DFT results

A Ga atom (bonded to 4 O at 1.85 to 1.89 Å) (the 3rd highest in coupling of 3 such) in amorphous InGaO_x (In/Ga = 1/5) (undefected host, quenched structure no. 7) was studied in HSE06 on r²SCAN geometries (remark: such values missed their lab check; a learned potential made the glass), where its ⁷¹Ga quadrupolar coupling constant C_Q equals 10.1 MHz.
Within r2SCAN meta-GGA, a Ga atom (bonded to 4 O; 3.66 Å from the defect) at interstitial H (charge -1; as H on metal; nearest metals Ga at 1.6 Å, Zn at 1.8 Å, Ga at 2.9 Å, Ga at 3.2 Å and Zn at 3.2 Å) in amorphous GaZnO_x (Ga/Zn = 2/1) (remark: such values missed their lab check; a learned potential made the glass; usually not the lowest form at this charge) is found to have a ⁷¹Ga quadrupolar coupling constant C_Q of -15.4 MHz and a quadrupole asymmetry parameter η of 0.42.
Within HSE06 on r²SCAN geometries, a Ga atom (bonded to 6 O; 3.99 Å from the defect) at an O vacancy holding one H (charge +1; as H on metal; the missing O was bonded to 2 Ga and 1 Zn; nearest metals Zn at 1.9 Å, Ga at 2.0 Å, Ga at 2.4 Å, Zn at 3.2 Å and Ga at 3.3 Å) in amorphous GaZnO_x (Ga/Zn = 1/2) (remark: such values missed their lab check; a learned potential made the glass) is found to have a ⁷¹Ga quadrupolar coupling constant C_Q of -20.2 MHz.
A Ga atom (bonded to 4 O; 2.63 Å from the defect) at interstitial H (charge -1; as a hydroxyl; nearest metals Zn at 2.5 Å, Ga at 2.5 Å, Zn at 2.5 Å, Ga at 2.6 Å and Ga at 3.0 Å) in amorphous GaZnO_x (Ga/Zn = 1/1) was studied in r2SCAN meta-GGA (remark: such values missed their lab check; a learned potential made the glass; metals trap two of the electrons; includes a lasting rearrangement of the glass), where its ⁷¹Ga quadrupolar coupling constant C_Q equals -10.0 MHz and its quadrupole asymmetry parameter η equals 0.30.
A Ga atom (bonded to 4 O; to 5 O without the defect; 2.80 Å from the defect) at an O vacancy (charge 0; the missing O was bonded to 1 In and 2 Ga; nearest metals Ga at 1.6 Å, In at 1.7 Å, Ga at 2.8 Å, Ga at 3.2 Å and Ga at 3.6 Å) in amorphous In-Ga-Zn oxide (In:Ga:Zn = 2:3:1) was studied in r2SCAN meta-GGA (remark: such values missed their lab check; a learned potential made the glass; includes a lasting rearrangement of the glass), where its ⁷¹Ga quadrupolar coupling constant C_Q equals -16.4 MHz and its quadrupole asymmetry parameter η equals 0.64.
A Ga atom (bonded to 4 O at 1.85 to 1.87 Å) in amorphous In-Ga-Zn-O (In:Ga:Zn = 1:1:4) (undefected host, quenched structure no. 6) was studied in r2SCAN meta-GGA (remark: such values missed their lab check; a learned potential made the glass), where its ⁷¹Ga quadrupolar coupling constant C_Q equals -9.8 MHz and its quadrupole asymmetry parameter η equals 0.47.
Within HSE06 on r²SCAN geometries, a Ga atom (bonded to 4 O; to 5 O without the defect; 3.70 Å from the defect) at interstitial H (charge +1; as a hydroxyl; nearest metals Ga at 2.4 Å, In at 2.6 Å, In at 2.7 Å, In at 2.9 Å and Ga at 3.1 Å) in amorphous InGaO_x (In/Ga = 1/2) (remark: such values missed their lab check; a learned potential made the glass) is found to have a ⁷¹Ga quadrupolar coupling constant C_Q of -13.2 MHz.
A Ga atom (bonded to 4 O; 2.52 Å from the defect) at interstitial H (charge +1; as a hydroxyl; nearest metals Ga at 2.4 Å, Ga at 2.5 Å, Zn at 2.6 Å, Zn at 2.7 Å and Ga at 2.9 Å) in amorphous In-Ga-Zn-O (In:Ga:Zn = 1:3:6) was studied in LAK on r²SCAN geometries (remark: such values missed their lab check; a learned potential made the glass), where its ⁷¹Ga quadrupolar coupling constant C_Q equals 18.0 MHz.